Computed values

F-modified a-InGaZnO4 (O → 2 F, 7.7 per nm²), initially bare, recoil ejection of InF from the surface, kick along the outward normal to the group InF as a whole with ligands that it shared with its neighbours, which has 2 In-O, 3 In-F and 1 F-Zn bonds to the surface and whose In lies 1.78 Å below the highest atom, 1.16 nm² cell at 0 K
functional: r²SCAN molecular dynamics
remark: not checked against measurements; may be off, as the trajectory didn't conserve energy well; a learned potential made the glass
estimated outward kinetic energy E_k retained by InF3 after ejection by a recoil of 9.486 eV: 0.18 eV